Computed values

Task: estimate the r²SCAN result for monoclinic Ho2ScRu2Si3 (C2/m, No. 12).
Answer: mass per unit volume 7.56 g/cm^3, formation energy ΔEcp relative to the most competing phases 20 meV/atom and D(EF) 0.37 per eV per atom

Task: estimate the r²SCAN result for the (20-1) surface of NbAs2 (C2/m).
Answer: γ_surf 1.1 J/m²

Task: estimate the r²SCAN result for the (11-21) surface of ZrPtGa (P-62m) (another cut).
Answer: γ_surf 1.8 J/m²

Task: estimate the r²SCAN result for a (010) slab of orthorhombic La6Cu5Sb8 (P2221, No. 17).
Answer: γ_surf 0.9 J/m²